Computed values

formula, system, functional, remark, result
BCl* on Rh(100), -, rev-vdW-DF2, this method missed its lab check, "reaction energy to form it from the gases BH3, HCl and H2 -3.16 eV"
"SiH2CH3/PF3-covered δ-Ni2Si(100) (b < a < c, Ni-terminated, 2.9 PF3/nm²)", simulation cell of 1.05 nm² in the surface plane, r2SCAN+rVV10//rev-vdW-DF2, "the same calculation in rev-vdW-DF2 missed its lab check on clean surfaces; the layer rearranges into a higher form than its reference, and a lower one may exist", "reaction energy to form it from the gases CH4, SiH4 and H2 -1.74 eV; change in adsorption energy relative to the clean surface (positive = weaker binding) 0.31 eV"
"surface-bound Ni(CH3C(CH2)CH3) on NiAl (100), Al-terminated", -, r2SCAN+rVV10//rev-vdW-DF2, the same calculation in rev-vdW-DF2 missed its lab check, "formation energy relative to Ni(s), CH4(g) and H2(g) 1.86 eV"
atomic Si adsorbed on Ru/Si-terminated CsCl-type RuSi(110) precovered with 14.4 Si per nm², simulation cell of 0.97 nm² in the surface plane, RPBE//rev-vdW-DF2, the same calculation in rev-vdW-DF2 missed its lab check on clean surfaces; the surface itself rearranges; an adsorbed state may be short-lived, ΔE_form (ref. SiH4(g) and H2(g)) 0.34 eV; change in adsorption energy relative to the clean surface (positive = weaker binding) 0.08 eV